First-principles data

With r2SCAN+rVV10, we obtain for BaCaI3 (Cmc21) a mass that the first step gives off as I of 22.7 %.